DFT results

formula & symmetry & method & result \\
\hline
HfZrN2 & R-3m & r2SCAN+rVV10 & elongation of the equilibrium crystal shape 1.01; equilibrium crystal shape (ECS) flatness 1; Wulff area fraction of the main facet family 92 %; weighted surface energy γ̄ (Wulff shape) 1.972 J/m²; energy of formation for a particle 5 nanometres in size -1.797 eV per atom; sphericity of the equilibrium crystal shape 0.83 \\
(110)-oriented Mn2LaCa3O8 surface & Amm2 & r2SCAN & surface energy γ 1.08 J/m² \\